MACE-MPA-0 (machine-learned potential) gives ZnGaS2Cl in P2/m a heat of formation of -0.57 eV/atom.